First-principles data

At the RPBE//r²SCAN+rVV10 level, the reaction O-GeCl3* + Sb(SiMe3)3 → O-GeCl2(Sb(SiMe3)2)* + SiMe3Cl (ligand swap with a co-reactant; following O-H* + GeCl4 → O-GeCl3* + HCl; the grafted Ge is bonded to one O of the surface) on α-cristobalite SiO2(101) with 4.9 single silanols per nm² (1.63 nm² cell) (remark: not checked against measurements) shows an energy barrier from a local minimum to a saddle point, largest along the path of 0.91 eV, a relative energy of the transition state (zero = separated reactants) of 1.13 eV, an activation energy of the reverse reaction starting from the adsorbed products of 1.75 eV and a ΔE‡_overall, largest rise from any state to a subsequent one, desorption step included of 1.13 eV.
At the r²SCAN+rVV10 level, the reaction H(g) + F* → HF(g) (abstraction by a radical) at a surface Ge atom on F-covered Ge(111) (1.25 nm² cell) (remark: this method missed its lab check on barriers) shows a surface reaction barrier from the adsorbed reactant, E_act of 0.30 eV, a relative energy of the transition state (zero = separated reactants) of 0.27 eV, an activation energy of the reverse reaction starting from the adsorbed products of 2.05 eV and a ΔE‡_overall, largest rise from any state to a subsequent one, desorption step included of 0.45 eV.
At the r²SCAN+rVV10 level, the reaction Si3H8(g) → SiH(SiH3)2* + H* (dissociative adsorption) at two neighbouring top atoms (bare Si and bare Si) on H/Si(111) surface, H-covered everywhere but the reaction site (1.15 nm² cell) (remark: this method missed its lab check on barriers; a lower path may exist) shows a surface reaction barrier from the adsorbed reactant, E_act of 0.12 eV, a relative energy of the transition state (zero = separated reactants) of -0.27 eV, a reverse barrier of 2.43 eV and a ΔE‡_overall, largest rise from any state to a subsequent one of 0.12 eV.
At the HSE06-D3(BJ)//r²SCAN+rVV10 level, the ligand transfer O* + COF2 → O-COF* + F*, which hands F to a top Al atom (originally bonded to 3 O) on clean a-Al₂O₃ (1.11 nm² cell) (remark: not checked against measurements; a higher saddle may lie on the way; one patch of a glass that a learned potential made; the saddle covers only a later part of the step) shows a forward activation barrier starting from the adsorbed reactant of 0.42 eV and an apparent activation barrier relative to the separated reactants of -0.99 eV.
At the HSE06-D3(BJ)//r²SCAN+rVV10 level, the etch step (*N)2(*NH)SiH + HF(g) → (*N)2(*NH)SiF + H2(g) (HF replacing H) on (0001) face of beta-Si₃N₄ carrying 6.0 NH₂ and 6.0 NH groups per square nanometer (1.50 nm² cell) (remark: r2SCAN+rVV10 missed its lab check on barriers) shows an E(TS) − E(adsorbed reactants) of 1.87 eV.